Calculated properties

Task: estimate the revPBE0 result for Mg2Ca2SiGe [No. 74].
Answer: calculated band gap 1.17 eV